Calculated properties

methylated a-SiO₂ slab modeling SiOCH, bearing 2.8 Si-CH₃ groups and 1.4 OH groups per nm², TiBr4 adsorbed on a full inhibitor layer of (dimethylamino)trimethylsilane (bound by SiMe3(NMe2) + H* → SiC3H9* + C2H7N; 0.7 per nm²), surface cell area 1.45 nm²
functional: transition-state theory on HSE06-D3(BJ)//r2SCAN+rVV10
remark: not checked against measurements; one patch of a glass that a learned potential made; the slab may have a lower form; with estimated vibrations
log10 of the molecular desorption rate constant in s⁻¹ at 250 °C: 10.9
log10 of the molecular desorption rate constant in s⁻¹ at 400 °C: 12.2
log10 of the molecular desorption rate constant in s⁻¹ at 550 °C: 13.1

a-Si₃N₄ surface bearing 4.3 NH₂ groups and 4.3 NH groups per nm², tetrakis(dimethylamido)hafnium adsorbed on a full inhibitor layer of acetylacetone (enol) (bound by Hacac + NH2* → C5H7O2* + NH3; 3.4 per nm²), less one molecule per cell,, surface cell area 1.16 nm²
functional: transition-state theory on ωB97M-V//r2SCAN+rVV10
remark: not checked against measurements; one patch of a glass that a learned potential made; the slab has a lower form; with estimated vibrations
log10 of the molecular desorption rate constant in s⁻¹ at 150 °C: 11.1

bare W(110), Mo(CO)6 adsorbed on a full inhibitor layer of methanesulfonic acid (bound by MeSO3H → CH3SO3* + ½ H2; 6.1 per nm²), 1.48 nm² cell
functional: transition-state theory on optB88-vdW//r2SCAN+rVV10
remark: not checked against measurements; with estimated vibrations
log10 of the molecular desorption rate constant in s⁻¹ at 150 °C: 12.1
log10 of the molecular desorption rate constant in s⁻¹ at 250 °C: 13.0